Relaxed structures from a DFT study of the gas-phase addition CrO2Cl2 + H2O → CrO(OH)2Cl2

They can include metastable forms and fragments. Learned potentials proposed many of the starting structures.

A free molecule (2 Cl, 1 Cr, 2 H and 3 O atoms, triplet), relaxed in ωB97X-D3(BJ):
8
pbc="F F F"
Cr -0.239 0.28 0.028
Cl 1.185 -1.304 0.942
Cl -1.093 1.174 -1.752
O 1.363 -0.052 -0.982
H 2.128 0.476 -0.688
O -1.661 -0.701 0.344
H -1.561 -1.299 1.1
O -0.123 1.427 1.008

A free molecule (2 Cl, 1 Cr, 2 H and 3 O atoms, singlet), relaxed in ωB97X-D3(BJ):
8
pbc="F F F"
Cr -0.243 0.292 0.017
Cl 1.182 -1.313 0.934
Cl -1.114 1.181 -1.756
O 1.364 -0.054 -0.975
H 2.135 0.457 -0.669
O -1.654 -0.698 0.347
H -1.536 -1.299 1.097
O -0.134 1.434 1.004
